When SiH2(NHtBu)2 adsorbed on Si(100)-(2×1), with one OH and one H on each dimer, and every OH on the same side of the row (intact molecule, surface coverage 0.42 nm^-2) is calculated with HSE06-D3//r2SCAN+rVV10 (remark: not checked against measurements), the adsorption energy, defined as E(adsorbate/surface) − E(surface) − E(free adsorbate) is -1.03 eV.
We ran r2SCAN+rVV10 on BF3 on the bare tungsten (110) surface (intact molecule, surface coverage 0.88 nm^-2) (remark: this method missed its lab check) and found that its adsorption energy, defined as E(adsorbate/surface) − E(surface) − E(free adsorbate) is -0.92 eV.
We ran RPBE//rev-vdW-DF2 on SiH3N(C(CH3)(NCH3))(CH3) adsorbed on Ru/Si-terminated CsCl-type RuSi(110) (remark: the same calculation in rev-vdW-DF2 missed its lab check; some starts fell apart, so it may be short-lived) and found that its energy of adsorption (negative = exothermic) is -0.76 eV and its formation energy referenced to gas-phase CH4, NH3, SiH4 and H2 is 4.51 eV.
When GaEt3 adsorbed on hydroxylated anatase TiO2(001), with 4.7 terminal OH per nm² (intact molecule, surface coverage 0.78 nm^-2) is calculated with rev-vdW-DF2//r2SCAN+rVV10 (remark: not checked against measurements; the real surface's reconstruction is left out), the adsorption energy, defined as E(adsorbate/surface) − E(surface) − E(free adsorbate) is -0.80 eV.
When CO2 on pristine TiN(111) with an outermost Ti layer (intact molecule, surface coverage 1.08 nm^-2) is calculated with vdW-DF2 (remark: the same calculation in r2SCAN+rVV10 missed its lab check; the program warned about an electronic state; at best metastable, as a reacted form is lower in r2SCAN+rVV10), the adsorption energy, defined as E(adsorbate/surface) − E(surface) − E(free adsorbate) is -2.72 eV.
When AlHMe2 adsorbed on α-cristobalite SiO2(101) with 2.4 OSiMe3 and 2.4 OH per nm² (coverage 0.61 per nm², intact) is calculated with RPBE-D3//r2SCAN+rVV10 (remark: not checked against measurements; distant slab atoms move, so it may depend on the cell's size; one of several forms of this termination; counts from the monomer, though the vapour can be largely dimers), the adsorption energy, defined as E(adsorbate/surface) − E(surface) − E(free adsorbate) is -0.88 eV.
When W(CO)6 on the bare iridium (111) surface (intact molecule, surface coverage 0.98 nm^-2) is calculated with rev-vdW-DF2 (remark: the same calculation in r2SCAN+rVV10 missed its lab check; at best metastable, as a reacted form is lower in r2SCAN+rVV10), the adsorption energy, defined as E(adsorbate/surface) − E(surface) − E(free adsorbate) is -1.52 eV.
We ran r2SCAN+rVV10//rev-vdW-DF2 on HCN/IrSi(011), Si-terminated, axes b < a < c (remark: the same calculation in rev-vdW-DF2 missed its lab check) and found that its energy of adsorption (negative = exothermic) is -1.57 eV and its formation energy relative to CH4(g), NH3(g) and H2(g) is 2.02 eV.
We ran r2SCAN+rVV10 on HNEtMe adsorbed on fluorinated monoclinic HfO2(-111), with 18.3 F per nm² (intact molecule, surface coverage 0.76 nm^-2) (remark: not checked against measurements; the surface is metastable, as it has a lower form; a bond of the surface opens) and found that its adsorption energy, defined as E(adsorbate/surface) − E(surface) − E(free adsorbate) is -1.52 eV.
We ran rev-vdW-DF2 on BMe3 adsorbed on bare C54-TiSi2(001) (intact molecule, surface coverage 0.64 nm^-2) (remark: not checked against measurements; the thin slab distorts; the surface is metastable, as it has a lower form; a bond of the surface opens) and found that its adsorption energy, defined as E(adsorbate/surface) − E(surface) − E(free adsorbate) is -0.98 eV.
We ran r2SCAN+rVV10 on CF2 adsorbed on bare Pt(111) (coverage 0.94 per nm², intact) (remark: this method missed its lab check) and found that its adsorption energy, defined as E(adsorbate/surface) − E(surface) − E(free adsorbate) is -3.04 eV.
When CF4 adsorbed on bare Ge(100), with buckled dimers (p(2×2)) (coverage 0.78 per nm², intact) is calculated with HSE06-D3//r2SCAN+rVV10 (remark: the same calculation in r2SCAN+rVV10 missed its lab check), the adsorption energy, defined as E(adsorbate/surface) − E(surface) − E(free adsorbate) is -0.17 eV.
We ran HSE06-D3//r2SCAN+rVV10 on HCl/fluorinated α-Al2O3(0001) (15.3 bridging F nm⁻²) (intact molecule, surface coverage 0.73 nm^-2) (remark: not checked against measurements) and found that its adsorption energy, defined as E(adsorbate/surface) − E(surface) − E(free adsorbate) is -0.18 eV.
When ZrCp(NMe2)3 adsorbed on Si0.5Ge0.5(100)-(2×1), with one H on each dimer atom (intact molecule, surface coverage 0.82 nm^-2) is calculated with rev-vdW-DF2//r2SCAN+rVV10 (remark: not checked against measurements; one random arrangement of the alloy), the adsorption energy, defined as E(adsorbate/surface) − E(surface) − E(free adsorbate) is -0.64 eV.
When HF adsorbed on β-Si3N4(0001) with 6.0 OH and 6.0 NH per nm² (coverage 0.67 per nm², intact) is calculated with r2SCAN+rVV10 (remark: not checked against measurements; the surface is metastable, as it has a lower form), the adsorption energy, defined as E(adsorbate/surface) − E(surface) − E(free adsorbate) is -0.58 eV.
We ran optB88-vdW//rev-vdW-DF2 on CH3CH2CH3/t-MoSi2(112) (Si-terminated) (remark: the same calculation in rev-vdW-DF2 missed its lab check) and found that its energy of adsorption (negative = exothermic) is -0.39 eV and its formation energy w.r.t. CH4(g) + H2(g) is 0.94 eV.
We ran vdW-DF2 on InMe3 adsorbed on Ru(0001), with a full layer of H in fcc hollows (coverage 0.99 per nm², intact) (remark: not checked against measurements) and found that its adsorption energy, defined as E(adsorbate/surface) − E(surface) − E(free adsorbate) is -0.53 eV.
We ran optB88-vdW//rev-vdW-DF2 on HCl adsorbed on the Cl-precovered (6.9 nm⁻²), Ni/Si-terminated NiSi(111) surface (lateral cell area: 1.16 nm²) (remark: the same calculation in rev-vdW-DF2 missed its lab check on clean surfaces) and found that its energy of adsorption (negative = exothermic) is -0.33 eV and its adsorption energy penalty vs. the clean surface (positive = weaker binding) is -0.03 eV.
We ran RPBE//rev-vdW-DF2 on Rh(EtCp)(chd) adsorbed on Rh(111) precovered with 10.2 H per nm² (1.57 nm² cell, chd: 1,3-cyclohexadiene) (remark: the same calculation in rev-vdW-DF2 missed its lab check on clean surfaces) and found that its energy of adsorption (negative = exothermic) is 0.48 eV and its adsorption energy penalty vs. the clean surface (positive = weaker binding) is -0.07 eV.
We ran rev-vdW-DF2 on Cl atom adsorbed on PtSi(011), Si-terminated, in the setting with b < a < c (remark: this method missed its lab check) and found that its energy of adsorption (negative = exothermic) is -3.82 eV and its formation energy w.r.t. HCl(g) + H2(g) is -1.54 eV.
We ran HSE06-D3//r2SCAN+rVV10 on Si2H6 adsorbed on fluorinated wurtzite ZnO(10-10), with 11.9 F per nm² (coverage 0.75 per nm², intact) (remark: not checked against measurements; the surface is metastable, as it has a lower form; at best metastable, as a reacted form is lower in r2SCAN+rVV10) and found that its adsorption energy, defined as E(adsorbate/surface) − E(surface) − E(free adsorbate) is -0.53 eV.
When MgCp2 adsorbed on bare CoSi2(111), ending in a Si-Co-Si trilayer (intact molecule, surface coverage 0.91 nm^-2) is calculated with rev-vdW-DF2 (remark: not checked against measurements; partly dissociated, with a bond stretched by over 18%), the adsorption energy, defined as E(adsorbate/surface) − E(surface) − E(free adsorbate) is -1.13 eV.
We ran rev-vdW-DF2 on Mo((CH3)3CN)2(N(CH3)2)2 adsorbed on Mo(110) precovered with 11.4 Si per nm² (lateral cell area: 1.75 nm²) (remark: this method missed its lab check on clean surfaces; the surface itself rearranges) and found that its energy of adsorption (negative = exothermic) is -2.59 eV and its adsorption energy penalty vs. the clean surface (positive = weaker binding) is 2.09 eV.
We ran optB88-vdW//rev-vdW-DF2 on CH3CH(CH3)CH3 adspecies on the Al termination of RuAl(100) (remark: the same calculation in rev-vdW-DF2 missed its lab check) and found that its energy of adsorption (negative = exothermic) is -0.44 eV and its formation energy w.r.t. CH4(g) + H2(g) is 1.46 eV.
We ran r2SCAN+rVV10 on BCl3 adsorbed on OH-terminated 4H-SiC(0001), with one OH on each top Si atom (intact molecule, surface coverage 1.02 nm^-2) (remark: not checked against measurements; an idealized termination) and found that its adsorption energy, defined as E(adsorbate/surface) − E(surface) − E(free adsorbate) is -0.37 eV.
We ran r2SCAN+rVV10//rev-vdW-DF2 on atomic F adsorbed on Al/Ni-terminated NiAl(110) (remark: the same calculation in rev-vdW-DF2 missed its lab check) and found that its energy of adsorption (negative = exothermic) is -4.67 eV and its formation energy w.r.t. HF(g) + H2(g) is -1.00 eV.
We ran optB88-vdW//rev-vdW-DF2 on SiH3F on the Si/Ti-terminated (0001) surface of Ti5Si3 (remark: the same calculation in rev-vdW-DF2 missed its lab check; the program warned about an electronic state) and found that its energy of adsorption (negative = exothermic) is -2.42 eV and its formation energy relative to HF(g), SiH4(g) and H2(g) is -3.58 eV.
We ran rev-vdW-DF2 on Ta(NtBu)(NMe2)3 adsorbed on bare Cu(111) (intact molecule, surface coverage 0.67 nm^-2) (remark: the same calculation in r2SCAN+rVV10 missed its lab check) and found that its adsorption energy, defined as E(adsorbate/surface) − E(surface) − E(free adsorbate) is -1.43 eV.
We ran rev-vdW-DF2 on the Si-terminated TiSi(210) slab with SiBr3N(CH3)2 adsorbed (bulk axes b < c < a) (remark: this method missed its lab check) and found that its energy of adsorption (negative = exothermic) is -1.03 eV and its formation energy, gas references CH4, NH3, SiH4, HBr and H2 is -1.98 eV.
We ran r2SCAN+rVV10//rev-vdW-DF2 on AlH2(CH3) on the Al/Sc-terminated (111) surface of Al3Sc (remark: the same calculation in rev-vdW-DF2 missed its lab check; some starts fell apart, so it may be short-lived) and found that its energy of adsorption (negative = exothermic) is -2.17 eV and its formation energy referenced to solid Al and gas-phase CH4 and H2 is -0.43 eV.
We ran optB88-vdW//rev-vdW-DF2 on CH3I adsorbed on Si-terminated TaSi2(10-12) (remark: the same calculation in rev-vdW-DF2 missed its lab check) and found that its energy of adsorption (negative = exothermic) is -0.60 eV and its formation energy relative to CH4(g), HI(g) and H2(g) is 0.03 eV.
We ran rev-vdW-DF2//r2SCAN+rVV10 on benzaldehyde adsorbed on amorphous Si2N2O with 1.7 NH2, 3.4 OH and 3.4 NH per nm² (intact molecule, surface coverage 0.85 nm^-2) (remark: not checked against measurements; one small patch, and a learned potential made the glass; the surface is metastable, as it has a lower form) and found that its adsorption energy, defined as E(adsorbate/surface) − E(surface) − E(free adsorbate) is -0.80 eV.